Computed values

- Ag4ZnF7 in C2/m: r²SCAN mean Bader charge (Ag) 0.89 e, mean Bader charge (Zn) 1.51 e, mean Bader charge (F) -0.73 e
- TiNbSnB in P-6m2: r²SCAN quadrupole coupling size (Nb) 29.3 MHz, highest NQR line (Nb) 4.88 MHz, field gradient Vzz (B) -0.03 ×10²¹ V/m²
- YHf5N6 in C2/m: r²SCAN elastic constant (C11) 470 GPa, elastic constant (C12) 141 GPa, elastic constant (C13) 172 GPa, elastic constant (C22) 474 GPa, elastic constant (C23) 171 GPa, elastic constant (C33) 440 GPa
- Sc6Pd2In in Immm: r²SCAN width of hyperbolic range 0.00 eV, mean interband ε2 from 800 to 2500 nm 40